compound & space group & case & method & PBEsol band gap [eV] \\
\hline
Os$_{3}$Ir$_{2}$ZnSi$_{4}$ & No. 166 & compare: mixture & PBEsol & 0.00 \\